Calculated properties

At the r2SCAN+rVV10 level, LiCuCO3 (space group Cmcm) shows a theoretical Kane energy at the minimum direct band gap of 0.00 eV.

At the DFT-r2SCAN level, mercury tungstate (HgWO4) (space group C2/c) shows a theoretical Kane energy at the minimum direct band gap of 0.27 eV.

At the r2SCAN+rVV10 level, Mg3SnBr6Cl2 (space group P-3m1) shows a theoretical Kane energy at the minimum direct band gap of 1.67 eV.

At the r2SCAN+rVV10 level, Y6PtI10 (space group P-1) shows a theoretical Kane energy at the minimum direct band gap of 0.11 eV.

According to r2SCAN+rVV10, rutile (titanium dioxide) (gap: HSE06, wavelength: 589, thickness: 500) has a theoretical Kane energy at the minimum direct band gap of 0.00 eV.

According to r2SCAN+rVV10, Be4SbI5 (space group Pmm2) has a theoretical Kane energy at the minimum direct band gap of 0.00 eV.

At the DFT-r2SCAN level, silicon diiodide (SiI2) (space group Pnma) shows a theoretical Kane energy at the minimum direct band gap of 0.51 eV.

According to r2SCAN+rVV10, KSn2Br5 (space group I4/mcm) has a theoretical Kane energy at the minimum direct band gap of 0.00 eV.

According to r2SCAN+rVV10, WSi2P4 (space group P6_3/mmc) has a theoretical Kane energy at the minimum direct band gap of 2.56 eV.

According to r2SCAN+rVV10, potassium tetrabromoplatinate(II) (K2PtBr4) (space group P4/mmm) has a theoretical Kane energy at the minimum direct band gap of 0.00 eV.

According to DFT-r2SCAN, magnesium iron hydride (Mg2FeH6) (space group Fm-3m) has a theoretical Kane energy at the minimum direct band gap of 0.00 eV and a theoretical optical absorption edge minus bandgap of 0.99 eV.

At the r2SCAN+rVV10 level, HgGaBSe4 (space group I-4) (gap: G0W0, wavelength: 589, thickness: 500) shows a theoretical Kane energy at the minimum direct band gap of 7.13 eV.